When CaAuAl [Pnma] is calculated with r2SCAN, the density of states at the Fermi energy including spin-orbit interaction is 0.36 per eV per atom.

We ran r2SCAN on BaSrPdAu [F4̄3m] and found that its density of states at the Fermi energy including spin-orbit interaction is 0.55 per eV per atom.

When Y3SbP2 [P-3m1] is calculated with r2SCAN, the density of states at the Fermi energy including spin-orbit interaction is 0.16 per eV per atom.

We ran r2SCAN+rVV10 on ordered VTe₁.₅Se₀.₅ [Pm] and found that its density of states at the Fermi energy including spin-orbit interaction is 0.44 per eV per atom.